First-principles data

r²SCAN gives a Si–C defect pair (SiC–CSi) in 4H-CSi (4H polytype, charge +1, Cs symmetry) a mean distance from C to 3 C neighbours (for the defect's C, 96-site cell, one k-point) of 1.658 Å, a bond length Si-C (at the defect, 96-site cell, one k-point) of 1.840 Å and a net spin moment of 1 μB.